Simulation summary

| Compound | Space group | System | Method | Remark | E_vac − E_VBM [eV] |
|---|---|---|---|---|---|
| Hf2CN4 | P-3m1 | (10-11) slab, 8.5 Å thick film | HISS+SOC | - | 6.63 |
| YCuS2 | P3m1 | (11-20) slab, 5.8 Å thick film | vdW-DF-cx | - | 4.43 |
| Zr3S2Se3Te | - | isolated sheet | r2SCAN+SOC | - | 5.39 |
| RbRuF6 | - | (11-20) film, about 8 Å thick, with Br for the outermost F | HISS | - | 8.30 |
| calcium titanate | R-3 | (10-11) slab, 4.4 Å thick film | HSE06 | - | 5.94 |
| ordered Hf0.75Ti0.25S2 | R-3m | isolated sheet, 3L | LDA | - | 6.36 |
| RbErO2 | R-3m | (11-20) slab, 6.9 Å thick film | PBEsol | - | 2.75 |
| ZrBrCl | P21/m | sheet, 2 layers | rVV10 | - | 4.59 |
| TeSe2 | C2/m | sheet, 3 layers | rVV10 | - | 4.99 |
| Na2Li2CaBi2 | R-3m | (11-20) slab, 4.9 Å thick film | PBEsol | - | 3.18 |
| Sr2Zn3As2O2 | I4/mmm | (100) surface, 8.1 Å film | vdW-DF-C09 | - | 3.65 |
| ordered In0.5Al0.5Cl3 | C2 | isolated sheet, 3L | r2SCAN+rVV10 | - | 8.25 |
| BaMgO2 | Pnma | (001) surface, 12.0 Å film | r2SCAN | - | 5.04 |
| AuRhO2 | P63/mmc | (10-10) surface, 8.0 Å film | HISS+SOC | doubtful | 5.42 |
| Sc2InN3 | P4/nmm | (100) slab, 9.6 Å thick film | HSE06 | - | 3.95 |
| Pb3Sn2SSe4 | I4/mmm | (100) slab, 4.2 Å thick film | r2SCAN+rVV10 | - | 4.90 |
| ordered Sn0.5Ge0.5Se2 | P2/m | isolated sheet, 1-layer slab | rev-vdW-DF2 | - | 5.94 |
| ordered Ga0.5Al0.5Sb | I-42d | (110) slab, 17.4 Å thick film | r2SCAN+D4 | - | 4.87 |
| Cd2HgSSe2 | Cmc2_1 | (010) slab, 3.7 Å thick film | PBEsol | - | 5.53 |
| InGa5TeSe5 | - | neutral missing Se atom (site 1 of 5) in a sheet, cell size N_atoms = 36 | SOGGA | doubtful | 5.24 |
| Zn2OS | I-42d | (110) slab, 3.5 Å thick film | r2SCAN+rVV10 | - | 6.43 |
| Ca6S5 | C2/m | (010) slab, 17.9 Å thick film | SOGGA | - | 2.87 |
| cadmium iodide | - | substitutional Hg impurity at the Cd site in a sheet, 1 out of 16 | HSE06 | - | 6.98 |
| ordered CdSe0.6Te0.4 | R3m | (010) slab, 8.8 Å thick film | PBEsol | - | 5.51 |